We ran r²SCAN on Fe$_{i}$ in low quartz (silicon(IV) oxide) (μ$_{tot}$(q = +1) = 3 μB, μ$_{tot}$(q = 0) = 4 μB, q = +1 in a metastable atomic configuration) (remark: the spin is unsure; one vibration describes it poorly; such values missed their lab check) and found that its Huang–Rhys factor S for relaxation in charge state +1 from the geometry of charge state 0 is 71, its effective harmonic phonon energy of the q = +1 potential energy curve in the +1/0 configuration coordinate diagram is 41 meV, its effective harmonic phonon energy of the q = 0 potential energy curve in the +1/0 configuration coordinate diagram is 21 meV and its emission linewidth at 0 K for hole capture by the 0 charge state is 0.53 eV.